{"formula": "amorphous GaZnO_x (Ga/Zn = 1/5)", "case": "H atom (neighbours Zn at 1.66 Å (which has 3 O), Zn at 1.68 Å (3 O); nearest O at 2.70 and 2.72 Å) at an O vacancy holding two H (charge 0; as two H on metals; the missing O was bonded to 2 Ga and 1 Zn; nearest metals Ga at 1.8 Å, Zn at 2.0 Å, Ga at 2.8 Å, Zn at 3.2 Å and Zn at 3.3 Å)", "xc": "HSE06 on r2SCAN geometries", "remark": "such values missed their lab check, which had only other elements; a learned potential made the glass; includes a lasting rearrangement of the glass", "NQCC C_Q for ²H [MHz]": 0.059, "asymmetry η_Q of the quadrupole coupling tensor": 0.50}
{"formula": "amorphous In-Ga-Zn oxide (In:Ga:Zn = 5:1:3)", "case": "H atom (of a hydroxyl; nearest O at 0.965 and 2.15 Å; its O has In at 2.20 Å (which has 5 O), In at 2.21 Å (6 O), Zn at 2.38 Å (5 O)) at interstitial H (charge -1; as a hydroxyl; nearest metals Zn at 2.6 Å, Zn at 2.6 Å, In at 2.6 Å, In at 2.6 Å and Ga at 2.7 Å)", "xc": "HSE06 on r2SCAN geometries", "remark": "such values missed their lab check, which had only other elements; a learned potential made the glass; metals trap two of the electrons, and in HSE06 such forms are almost never as stable as charge +1; includes a lasting rearrangement of the glass", "NQCC C_Q for ²H [MHz]": 0.302, "asymmetry η_Q of the quadrupole coupling tensor": 0.02}
{"formula": "amorphous Ga2O3 (a-Ga2O3)", "case": "H atom (of a hydroxyl; nearest O at 0.969 and 2.55 Å; its O has Ga at 1.87 Å (which has 4 O), Ga at 2.22 Å (5 O)) at interstitial H (charge +1; as a hydroxyl; nearest metals Ga at 2.4 Å, Ga at 2.7 Å, Ga at 3.1 Å, Ga at 3.3 Å and Ga at 3.3 Å)", "xc": "r²SCAN", "remark": "such values missed their lab check, which had only other elements; a learned potential made the glass", "NQCC C_Q for ²H [MHz]": 0.293, "asymmetry η_Q of the quadrupole coupling tensor": 0.07}
{"formula": "amorphous GaZnO_x (Ga/Zn = 5/1)", "case": "H atom (neighbours Ga at 1.55 Å (which has 3 O), Zn at 2.23 Å (4 O); nearest O at 2.40 and 2.64 Å) at an O vacancy holding one H (charge -1; as H on metal; the missing O was bonded to 3 Ga and 1 Zn; nearest metals Ga at 1.6 Å, Ga at 1.7 Å, Ga at 2.3 Å, Zn at 2.6 Å and Ga at 3.4 Å)", "xc": "LAK on r2SCAN geometries", "remark": "such values missed their lab check, which had only other elements; a learned potential made the glass; metals trap two of the electrons", "NQCC C_Q for ²H [MHz]": 0.089, "asymmetry η_Q of the quadrupole coupling tensor": 0.06}
{"formula": "amorphous InGaO_x (In/Ga = 1/5)", "case": "H atom (of a hydroxyl; nearest O at 0.981 and 1.86 Å; its O has Ga at 2.00 Å (which has 5 O), In at 2.23 Å (6 O), Ga at 2.26 Å (6 O)) at interstitial H (charge +1; as a hydroxyl; nearest metals Ga at 2.4 Å, Ga at 2.6 Å, Ga at 2.7 Å, In at 2.8 Å and In at 2.9 Å)", "xc": "r²SCAN", "remark": "such values missed their lab check, which had only other elements; a learned potential made the glass", "NQCC C_Q for ²H [MHz]": 0.242, "asymmetry η_Q of the quadrupole coupling tensor": 0.04}
{"formula": "In-Ga-Zn oxide (amorphous, 3:2:1 metal atomic ratio)", "case": "H atom (of a hydroxyl; nearest O at 0.979 and 2.13 Å; its O has In at 2.16 Å (which has 6 O), In at 2.30 Å (5 O), In at 2.37 Å (6 O)) at interstitial H (charge +1; as a hydroxyl; nearest metals In at 2.5 Å, In at 2.5 Å, In at 2.6 Å, In at 3.1 Å and Ga at 3.3 Å)", "xc": "r²SCAN", "remark": "such values missed their lab check, which had only other elements; a learned potential made the glass", "NQCC C_Q for ²H [MHz]": 0.257, "asymmetry η_Q of the quadrupole coupling tensor": 0.06}
{"formula": "In-Ga-Zn oxide (amorphous, 2:1:1 metal atomic ratio)", "case": "H atom (of a hydroxyl; nearest O at 0.981 and 2.00 Å; its O has Ga at 1.88 Å (which has 4 O), Ga at 1.92 Å (5 O)) at interstitial H (charge +1; as a hydroxyl; nearest metals Ga at 2.4 Å, Ga at 2.6 Å, Ga at 2.8 Å, In at 3.1 Å and Zn at 3.1 Å)", "xc": "LAK on r2SCAN geometries", "remark": "such values missed their lab check, which had only other elements; a learned potential made the glass", "NQCC C_Q for ²H [MHz]": 0.245, "asymmetry η_Q of the quadrupole coupling tensor": 0.09}
{"formula": "In-Ga-Zn oxide (amorphous, 1:3:6 metal atomic ratio)", "case": "H atom (neighbours Zn at 1.64 Å (which has 3 O), Zn at 1.70 Å (3 O); nearest O at 2.42 and 2.64 Å) at interstitial H (charge -1; as H on metal; nearest metals Zn at 1.6 Å, Zn at 1.7 Å, Zn at 2.9 Å, Zn at 3.1 Å and Zn at 3.2 Å)", "xc": "HSE06 on r2SCAN geometries", "remark": "such values missed their lab check, which had only other elements; a learned potential made the glass; usually not the lowest form at this charge; includes a lasting rearrangement of the glass; the sign means little, as η is near 1", "NQCC C_Q for ²H [MHz]": 0.047, "asymmetry η_Q of the quadrupole coupling tensor": 0.96}
{"formula": "amorphous GaZnO_x (Ga/Zn = 1/1)", "case": "H atom (neighbours Ga at 1.54 Å (which has 3 O); nearest O at 2.76 and 2.77 Å) at an O vacancy holding one H (charge +1; as H on metal; the missing O was bonded to 2 Ga and 1 Zn; nearest metals Ga at 1.8 Å, Ga at 2.7 Å, Zn at 3.0 Å, Zn at 3.5 Å and Ga at 3.6 Å)", "xc": "HSE06 on r2SCAN geometries", "remark": "such values missed their lab check, which had only other elements; a learned potential made the glass", "NQCC C_Q for ²H [MHz]": 0.078, "asymmetry η_Q of the quadrupole coupling tensor": 0.04}
{"formula": "In-Ga-Zn oxide (amorphous, 4:1:1 metal atomic ratio)", "case": "H atom (neighbours In at 1.85 Å (which has 4 O), In at 2.09 Å (5 O); nearest O at 2.69 and 2.76 Å) at interstitial H (charge -1; as H on metal; nearest metals In at 1.8 Å, In at 2.1 Å, Zn at 3.0 Å, In at 3.1 Å and In at 3.4 Å)", "xc": "r²SCAN", "remark": "such values missed their lab check, which had only other elements; a learned potential made the glass; usually not the lowest form at this charge", "NQCC C_Q for ²H [MHz]": 0.049, "asymmetry η_Q of the quadrupole coupling tensor": 0.29}
{"formula": "amorphous In-Ga oxide (In:Ga = 2:1)", "case": "H atom (of a hydroxyl; nearest O at 0.978 and 2.07 Å; its O has Ga at 1.95 Å (which has 4 O), In at 2.33 Å (6 O), In at 2.34 Å (6 O)) at an O vacancy holding two H (charge +2; as one H on metal and a hydroxyl; the missing O was bonded to 4 In; nearest metals In at 2.1 Å, In at 2.2 Å, In at 2.5 Å, In at 2.6 Å and Ga at 3.6 Å)", "xc": "LAK on r2SCAN geometries", "remark": "such values missed their lab check, which had only other elements; a learned potential made the glass", "NQCC C_Q for ²H [MHz]": 0.260, "asymmetry η_Q of the quadrupole coupling tensor": 0.06}
{"formula": "amorphous GaZnO_x (Ga/Zn = 2/1)", "case": "H atom (of a hydroxyl; nearest O at 0.988 and 1.70 Å; its O has Ga at 1.90 Å (which has 3 O), Zn at 1.95 Å (4 O)) at interstitial H (charge -1; as a hydroxyl; nearest metals Ga at 2.3 Å, Zn at 2.5 Å, Ga at 2.7 Å, Zn at 2.8 Å and Ga at 2.9 Å)", "xc": "HSE06 on r2SCAN geometries", "remark": "such values missed their lab check, which had only other elements; a learned potential made the glass; metals trap two of the electrons", "NQCC C_Q for ²H [MHz]": 0.220, "asymmetry η_Q of the quadrupole coupling tensor": 0.09}
{"formula": "In-Ga-Zn oxide (amorphous, 1:2:1 metal atomic ratio)", "case": "H atom (neighbours In at 1.76 Å (which has 4 O), Zn at 1.94 Å (3 O); nearest O at 2.67 and 2.76 Å) at an O vacancy holding one H (charge -1; as H on metal; the missing O was bonded to 1 In, 1 Ga and 1 Zn; nearest metals Zn at 1.7 Å, Ga at 1.9 Å, In at 2.6 Å, Ga at 3.0 Å and Ga at 3.4 Å)", "xc": "r²SCAN", "remark": "such values missed their lab check, which had only other elements; a learned potential made the glass; it may ionize in a larger cell; metals trap two of the electrons, and in HSE06 such forms are almost never as stable as charge +1", "NQCC C_Q for ²H [MHz]": 0.061, "asymmetry η_Q of the quadrupole coupling tensor": 0.17}
{"formula": "In-Ga-Zn oxide (amorphous, 3:1:1 metal atomic ratio)", "case": "H atom (neighbours In at 1.73 Å (which has 5 O); nearest O at 2.46 and 2.49 Å) at interstitial H (charge -1; as H on metal; nearest metals In at 1.7 Å, Ga at 2.4 Å, Ga at 2.9 Å, In at 2.9 Å and In at 3.2 Å)", "xc": "LAK on r2SCAN geometries", "remark": "such values missed their lab check, which had only other elements; a learned potential made the glass; usually not the lowest form at this charge", "NQCC C_Q for ²H [MHz]": 0.066, "asymmetry η_Q of the quadrupole coupling tensor": 0.06}
{"formula": "amorphous InGaZnO4 generated with a cooling rate of 3 K/ps", "case": "H atom (neighbours Ga at 1.80 Å (which has 4 O), In at 1.94 Å (4 O); nearest O at 2.44 and 2.56 Å) at interstitial H (charge -1; as H on metal; nearest metals Ga at 1.8 Å, In at 1.9 Å, Ga at 2.6 Å, In at 2.8 Å and Zn at 3.5 Å)", "xc": "LAK on r2SCAN geometries", "remark": "such values missed their lab check, which had only other elements; a learned potential made the glass; usually not the lowest form at this charge; includes a lasting rearrangement of the glass", "NQCC C_Q for ²H [MHz]": -0.033, "asymmetry η_Q of the quadrupole coupling tensor": 0.78}
{"formula": "In-Ga-Zn oxide (amorphous, 2:3:1 metal atomic ratio)", "case": "H atom (of a hydroxyl; nearest O at 0.968 and 2.14 Å; its O has Zn at 2.05 Å (which has 4 O), In at 2.16 Å (4 O)) at interstitial H (charge -1; as a hydroxyl; nearest metals Zn at 2.4 Å, Zn at 2.5 Å, In at 2.6 Å, Ga at 2.9 Å and Ga at 3.3 Å)", "xc": "r²SCAN", "remark": "such values missed their lab check, which had only other elements; a learned potential made the glass; metals trap two of the electrons, and in HSE06 such forms are almost never as stable as charge +1; includes a lasting rearrangement of the glass", "NQCC C_Q for ²H [MHz]": 0.294, "asymmetry η_Q of the quadrupole coupling tensor": 0.02}
{"formula": "amorphous InZnO_x (In/Zn = 5/1)", "case": "H atom (neighbours Zn at 1.72 Å (which has 4 O), In at 2.05 Å (4 O); nearest O at 2.79 and 2.85 Å) at an O vacancy holding two H (charge 0; as two H on metals; the missing O was bonded to 2 In and 1 Zn; nearest metals Zn at 1.9 Å, In at 2.2 Å, In at 2.4 Å, Zn at 3.2 Å and In at 3.4 Å)", "xc": "HSE06 on r2SCAN geometries", "remark": "such values missed their lab check, which had only other elements; a learned potential made the glass; the structure isn't a minimum in HSE06", "NQCC C_Q for ²H [MHz]": 0.042, "asymmetry η_Q of the quadrupole coupling tensor": 0.60}
{"formula": "In-Ga-Zn oxide (amorphous, 1:3:2 metal atomic ratio)", "case": "H atom (of a hydroxyl; nearest O at 0.987 and 1.90 Å; its O has Zn at 2.08 Å (which has 4 O), Zn at 2.08 Å (4 O), In at 2.17 Å (6 O)) at interstitial H (charge +1; as a hydroxyl; nearest metals Zn at 2.5 Å, Zn at 2.5 Å, In at 2.6 Å, In at 2.7 Å and In at 2.8 Å)", "xc": "LAK on r2SCAN geometries", "remark": "such values missed their lab check, which had only other elements; a learned potential made the glass", "NQCC C_Q for ²H [MHz]": 0.227, "asymmetry η_Q of the quadrupole coupling tensor": 0.02}
{"formula": "amorphous InZnO_x (In/Zn = 1/5)", "case": "H atom (neighbours Zn at 1.75 Å (which has 3 O), In at 2.03 Å (4 O); nearest O at 2.79 and 2.82 Å) at an O vacancy holding one H (charge +1; as H on metal; the missing O was bonded to 2 In and 2 Zn; nearest metals Zn at 2.0 Å, Zn at 2.0 Å, In at 2.2 Å, In at 2.9 Å and Zn at 3.2 Å)", "xc": "LAK on r2SCAN geometries", "remark": "such values missed their lab check, which had only other elements; a learned potential made the glass", "NQCC C_Q for ²H [MHz]": 0.039, "asymmetry η_Q of the quadrupole coupling tensor": 0.51}
{"formula": "In-Ga-Zn oxide (amorphous, 5:1:6 metal atomic ratio)", "case": "H atom (neighbours Zn at 1.56 Å (which has 3 O), In at 2.03 Å (5 O); nearest O at 2.35 and 2.60 Å) at interstitial H (charge -1; as H on metal; nearest metals Zn at 1.6 Å, In at 2.0 Å, Zn at 2.4 Å, Zn at 2.6 Å and Zn at 3.2 Å)", "xc": "LAK on r2SCAN geometries", "remark": "such values missed their lab check, which had only other elements; a learned potential made the glass; usually not the lowest form at this charge; includes a lasting rearrangement of the glass", "NQCC C_Q for ²H [MHz]": 0.064, "asymmetry η_Q of the quadrupole coupling tensor": 0.46}
{"formula": "amorphous In-Ga-Zn oxide (In:Ga:Zn = 1:4:1)", "case": "H atom (neighbours Ga at 1.71 Å (which has 3 O), In at 1.87 Å (5 O); nearest O at 2.66 and 2.68 Å) at an O vacancy holding one H (charge +1; as H on metal; the missing O was bonded to 1 In, 1 Ga and 1 Zn; nearest metals Ga at 1.9 Å, In at 2.1 Å, Zn at 2.2 Å, Ga at 3.5 Å and Zn at 3.6 Å)", "xc": "HSE06 on r2SCAN geometries", "remark": "such values missed their lab check, which had only other elements; a learned potential made the glass", "NQCC C_Q for ²H [MHz]": 0.077, "asymmetry η_Q of the quadrupole coupling tensor": 0.15}
{"formula": "amorphous In-Zn oxide (In:Zn = 1:2)", "case": "H atom (neighbours Zn at 1.66 Å (which has 3 O), Zn at 1.82 Å (3 O), Zn at 2.21 Å (3 O); nearest O at 2.81 and 2.91 Å) at an O vacancy holding one H (charge +1; as H on metal; the missing O was bonded to 4 Zn; nearest metals Zn at 1.8 Å, Zn at 1.8 Å, Zn at 2.0 Å, Zn at 2.4 Å and Zn at 3.1 Å)", "xc": "LAK on r2SCAN geometries", "remark": "such values missed their lab check, which had only other elements; a learned potential made the glass", "NQCC C_Q for ²H [MHz]": 0.054, "asymmetry η_Q of the quadrupole coupling tensor": 0.41}
{"formula": "amorphous InGaO_x (In/Ga = 3/1)", "case": "H atom (neighbours In at 1.78 Å (which has 5 O), In at 2.36 Å (5 O); nearest O at 2.54 and 2.67 Å) at an O vacancy with one H 3.6 Å away (charge -1; as H on metal; the missing O was bonded to 3 In and 1 Ga; the metals nearest to the vacant site are Ga at 1.3 Å, In at 1.7 Å, In at 2.6 Å, In at 2.6 Å and In at 3.7 Å)", "xc": "r²SCAN", "remark": "such values missed their lab check, which had only other elements; a learned potential made the glass; metals trap two of the electrons, and in HSE06 such forms are almost never as stable as charge +1", "NQCC C_Q for ²H [MHz]": 0.056, "asymmetry η_Q of the quadrupole coupling tensor": 0.09}
{"formula": "amorphous InGaO_x (In/Ga = 1/2)", "case": "H atom (neighbours Ga at 1.54 Å (which has 3 O), Ga at 2.11 Å (5 O); nearest O at 2.37 and 2.42 Å) at an O vacancy with one H 4.3 Å away (charge +1; as H on metal; the missing O was bonded to 1 In and 2 Ga; the metals nearest to the vacant site are Ga at 1.9 Å, In at 2.0 Å, Ga at 2.3 Å, In at 2.9 Å and Ga at 3.5 Å)", "xc": "HSE06 on r2SCAN geometries", "remark": "such values missed their lab check, which had only other elements; a learned potential made the glass", "NQCC C_Q for ²H [MHz]": 0.087, "asymmetry η_Q of the quadrupole coupling tensor": 0.23}
{"formula": "amorphous InZnO_x (In/Zn = 2/1)", "case": "H atom (neighbours In at 1.80 Å (which has 4 O), In at 1.87 Å (5 O); nearest O at 2.81 and 2.88 Å) at an O vacancy holding one H (charge +1; as H on metal; the missing O was bonded to 3 In; nearest metals In at 1.7 Å, In at 2.0 Å, In at 3.3 Å, Zn at 3.5 Å and In at 3.6 Å)", "xc": "LAK on r2SCAN geometries", "remark": "such values missed their lab check, which had only other elements; a learned potential made the glass; includes a lasting rearrangement of the glass", "NQCC C_Q for ²H [MHz]": 0.086, "asymmetry η_Q of the quadrupole coupling tensor": 0.11}
{"formula": "amorphous In2O3 (a-In2O3)", "case": "H atom (neighbours In at 1.87 Å (which has 3 O), In at 2.04 Å (5 O), In at 2.41 Å (4 O); nearest O at 2.75 and 2.86 Å) at an O vacancy holding two H (charge 0; as two H on metals; the missing O was bonded to 4 In; nearest metals In at 2.1 Å, In at 2.2 Å, In at 2.4 Å, In at 2.9 Å and In at 3.9 Å)", "xc": "HSE06 on r2SCAN geometries", "remark": "such values missed their lab check, which had only other elements; a learned potential made the glass", "NQCC C_Q for ²H [MHz]": 0.041, "asymmetry η_Q of the quadrupole coupling tensor": 0.60}
{"formula": "amorphous In-Ga-Zn oxide (In:Ga:Zn = 1:1:4)", "case": "H atom (neighbours Zn at 1.67 Å (which has 3 O), In at 1.97 Å (6 O); nearest O at 2.64 and 2.68 Å) at interstitial H (charge -1; as H on metal; nearest metals Zn at 1.7 Å, In at 2.0 Å, Zn at 2.8 Å, In at 3.3 Å and Zn at 3.4 Å)", "xc": "LAK on r2SCAN geometries", "remark": "such values missed their lab check, which had only other elements; a learned potential made the glass; usually not the lowest form at this charge", "NQCC C_Q for ²H [MHz]": 0.067, "asymmetry η_Q of the quadrupole coupling tensor": 0.13}
{"formula": "In-Ga-Zn oxide (amorphous, 2:1:3 metal atomic ratio)", "case": "H atom (neighbours Zn at 1.67 Å (which has 3 O), Zn at 1.69 Å (4 O); nearest O at 2.57 and 2.69 Å) at interstitial H (charge -1; as H on metal; nearest metals Zn at 1.7 Å, Zn at 1.7 Å, Zn at 2.5 Å, Zn at 2.7 Å and In at 3.0 Å)", "xc": "r²SCAN", "remark": "such values missed their lab check, which had only other elements; a learned potential made the glass; usually not the lowest form at this charge; includes a lasting rearrangement of the glass; the sign means little, as η is near 1", "NQCC C_Q for ²H [MHz]": 0.045, "asymmetry η_Q of the quadrupole coupling tensor": 0.89}
{"formula": "amorphous In-Zn oxide (In:Zn = 1:3)", "case": "H atom (neighbours Zn at 1.64 Å (which has 3 O), Zn at 1.65 Å (3 O); nearest O at 2.67 and 2.73 Å) at an O vacancy holding one H (charge -1; as H on metal; the missing O was bonded to 1 In and 3 Zn; nearest metals Zn at 1.9 Å, Zn at 2.0 Å, Zn at 2.1 Å, In at 2.2 Å and Zn at 3.1 Å)", "xc": "LAK on r2SCAN geometries", "remark": "such values missed their lab check, which had only other elements; a learned potential made the glass; it may ionize in a larger cell; metals trap two of the electrons, and in HSE06 such forms are almost never as stable as charge +1", "NQCC C_Q for ²H [MHz]": 0.084, "asymmetry η_Q of the quadrupole coupling tensor": 0.26}
{"formula": "In-Ga-Zn oxide (amorphous, 3:1:2 metal atomic ratio)", "case": "H atom (of a hydroxyl; nearest O at 1.015 and 1.53 Å; its O has Ga at 1.86 Å (which has 5 O), In at 2.11 Å (6 O)) at interstitial H (charge +1; as a hydroxyl; nearest metals Ga at 2.3 Å, In at 2.7 Å, In at 2.7 Å, In at 2.9 Å and In at 2.9 Å)", "xc": "r²SCAN", "remark": "such values missed their lab check, which had only other elements; a learned potential made the glass; includes a lasting rearrangement of the glass", "NQCC C_Q for ²H [MHz]": 0.159, "asymmetry η_Q of the quadrupole coupling tensor": 0.14}
{"formula": "amorphous GaZnO_x (Ga/Zn = 1/2)", "case": "H atom (of a hydroxyl; nearest O at 0.969 and 2.35 Å; its O has Zn at 1.94 Å (which has 4 O), Zn at 2.05 Å (4 O), Zn at 2.25 Å (3 O)) at interstitial H (charge -1; as a hydroxyl; nearest metals Zn at 2.3 Å, Zn at 2.4 Å, Zn at 2.4 Å, Zn at 2.7 Å and Ga at 2.9 Å)", "xc": "LAK on r2SCAN geometries", "remark": "such values missed their lab check, which had only other elements; a learned potential made the glass; it may ionize in a larger cell; metals trap two of the electrons, and in HSE06 such forms are almost never as stable as charge +1; includes a lasting rearrangement of the glass", "NQCC C_Q for ²H [MHz]": 0.291, "asymmetry η_Q of the quadrupole coupling tensor": 0.05}
{"formula": "amorphous InGaO_x (In/Ga = 1/1)", "case": "H atom (of a hydroxyl; nearest O at 1.040 and 1.44 Å; its O has Ga at 1.89 Å (which has 4 O), In at 2.16 Å (5 O), In at 2.61 Å (6 O)) at interstitial H (charge +1; as a hydroxyl; nearest metals Ga at 2.4 Å, Ga at 2.7 Å, In at 2.8 Å, In at 2.8 Å and In at 2.8 Å)", "xc": "HSE06 on r2SCAN geometries", "remark": "such values missed their lab check, which had only other elements; a learned potential made the glass", "NQCC C_Q for ²H [MHz]": 0.115, "asymmetry η_Q of the quadrupole coupling tensor": 0.10}